Simulation summary

Task: estimate the DFT (PBE) result for a tetragonal Co2SrAs2(101) slab (I4/mmm, #139) (7.5 Å film).
Answer: electron work function 4.0 eV